HSE with spin-orbit coupling, exact exchange interpolated by composition gives Ga3InSb4 at −1.2% strain a height of the lowest X or L valley of 0.284 eV.

HSE with spin-orbit coupling, exact exchange interpolated by composition gives GaSb (ε = +0.1%) a height of the lowest X or L valley of 0.173 eV.

HSE with spin-orbit coupling, exact exchange interpolated by composition predicts that In4P3Sb (ε = −2%) has a height of the lowest X or L valley of 0.811 eV.

HSE with spin-orbit coupling, exact exchange interpolated by composition gives GaIn3As4 at −2% strain a height of the lowest X or L valley of 0.545 eV.

HSE with spin-orbit coupling, exact exchange interpolated by composition gives In4AsP3 (ε = +1.8%) a height of the lowest X or L valley of 0.915 eV.

HSE with spin-orbit coupling, exact exchange interpolated by composition predicts that Ga3InAs4 (ε = +1%) has a height of the lowest X or L valley of 0.576 eV.

HSE with spin-orbit coupling, exact exchange interpolated by composition predicts that Ga2In2As3P (ε = +1.9%) has a height of the lowest X or L valley of 0.537 eV.